## H-transfer step from adsorbed CH2C(O)CHCC(C)CC to the Ru(10-11) surface, CH2C(O)CHCC(C)CC* → CHC(O)CHCC(C)CC* + H*
r²SCAN+rVV10//rev-vdW-DF2 results
remark: the same calculation in rev-vdW-DF2 missed its lab check
intrinsic activation energy of the surface step, from the adsorbed reactant: 0.54 eV